Calculated properties

1. Er2 Nd1 S6 Tl3 (C2/m): r2SCAN+rVV10 conduction-band effective mass at 3° from the normal to the (001) plane 0.93 m0, m_e* perpendicular to that axis 1.2 m0
2. Ag3 Au2 Ga1 (Pmm2): r2SCAN plasma frequency 6.55 eV, root-mean-square Fermi velocity 10.6 ×10⁵ m/s, ρλ 12.8 ×10⁻¹⁶ Ω m², min. plasma freq. 5.97 eV, maximum plasma frequency 7.10 eV, resistivity scaling figure of merit ρλ for the best axis 11.4 ×10⁻¹⁶ Ω m²